First-principles data

In3AlAs4 in P-43m, No. 215, Bi at the Al position, alloy with ordered site occupancies | DD-RSH-CAM | nearest-neighbour distance d_NN of Bi (neighbour: As), charge +2 2.69 Å | Bi displacement from the ideal lattice site, charge state +2 0.00 Å